formula & space group & case & method & remark & formation enthalpy [eV] & expt. \\
\hline
hcp Cu & - & Va_{Cu}^0, 36-site supercell, all Δμ = 0 relative to the elemental phases & PBEsol & doubtful & 1.1 & Cu (Fm-3m): vacancy formation energy = 1.28 eV (monovacancy) \\
Sr2TiSnO6 & I4/m, No. 87 & Va_{Sr}^0, 30-site supercell, all Δμ = 0 relative to the elemental phases & PBEsol & - & 9.1 & - \\
wurtzite ZnS & P63mc & neutral Li interstitial, 36-atom cell, S-rich & r2SCAN & - & 1.4 & - \\
HfZrN2 & P-6m2, No. 187 & Va_{Zr}^0, 36-site supercell, all Δμ = 0 relative to the elemental phases & r2SCAN & - & 3.8 & - \\
WMoSSe3 & P3m1 & neutral W vacancy, under -2% of biaxial strain in the (0001) plane, 24-atom cell, from the pure elements & PBEsol & doubtful: it includes the strain energy of another functional's geometry & 5.3 & - \\
cubic MoO3 & - & Cu_{i}^0, in the oxygen-rich limit, using a cell of 32 atoms & AM05 & doubtful: it includes the strain energy of another functional's geometry & 0.4 & - \\
Ca3ZnCu2O6 & P2/m, No. 10 & Va_{O}^0 (site 4 of 4), 24-site supercell, all Δμ = 0 relative to the elemental phases & MACE-MPA-0 (machine-learned potential) & - & 2.7 & - \\
KLaFeTaO6 & P4mm, No. 99 & Va_{O}^0 (site 2 of 4), 30-site supercell, all Δμ = 0 relative to the elemental phases & PBEsol & not the ground state & 4.4 & - \\